Calculated properties

Q: What does r2SCAN give for BaCdTiSe$_{4}$ in P2$_{1}$/m, monoclinic?
A: The harmonic mean of the directional hole effective masses is 1.122 m_e.

Q: What does PBEsol+DMFT give for NiCu5Pd3 in Imm2?
A: The largest persistent d-electron local moment in the paramagnet is 0.541 Bohr magnetons, the maximum instantaneous local moment of a d shell is 1.015 Bohr magnetons and the quasi-particle mass in units of the bare band mass is 1.810.

Task: estimate the PBEsol+DMFT result for ordered Mg$_{0.5}$Cd$_{0.5}$Zn$_{2}$Rh$_{4}$Si in I4/mmm, tetragonal.
Answer: calculated band gap 0.00 eV

Q: What does PBEsol give for Cu2SnSiP4 in I-4?
A: The ΔE$_{f}$ is -0.08 eV atom⁻¹.

Q: What does PBEsol+D3(BJ) give for ordered In$_{0.25}$Al$_{0.75}$Se in P6$_{3}$mc, hexagonal?
A: The harmonic mean of the directional hole effective masses is 0.354 m_e.

Task: estimate the r2SCAN result for Ti$_{6}$Ga$_{2}$O in Fm$\bar{3}$m, cubic.
Answer: longitudinal acoustic velocity (polycrystalline average) 6.399 km/s, aggregate shear-wave velocity V$_{S}$ 3.305 km/s and θ$_{D}$ from the mean sound velocity 449.0 K

Q: What does r2SCAN give for PbRh$_{2}$S$_{6}$ in P$\bar{3}$1m, trigonal?
A: The ΔE$_{f}$ is -0.29 eV atom⁻¹.

Task: estimate the MACE-MPA-0 (machine-learned potential) result for VSn$_{2}$TaO$_{8}$ in Immm, orthorhombic (remark: without LO-TO splitting).
Answer: highest optical phonon frequency at Γ 763 cm^-1

Q: What does r2SCAN give for NaAlAs in C2/m (on the lattice of NaInAs) (remark: doubtful: the gap is so narrow that the bands may be crossed or inverted)?
A: The calculated lowest direct band-gap energy E$_{dir}$ is 1.005 eV.

Q: What does HSE06+D3(BJ) give for SbSe$_{2}$ in P$\bar{3}$m1, trigonal?
A: The calculated band gap is 0.00 eV.

Task: estimate the HSE06 result for NbS in I41md.
Answer: density of states within about 0.2 eV of the Fermi energy 0.436 states/eV per atom and Fermi velocity averaged over the Fermi surface 5.859 10⁵ m/s

Task: estimate the r2SCAN result for CoAu$_{3}$C$_{6}$N$_{6}$ in P$\bar{3}$1m, trigonal (remark: doubtful: two programs disagree under PBEsol).
Answer: harmonic mean of the directional hole effective masses 0.977 m_e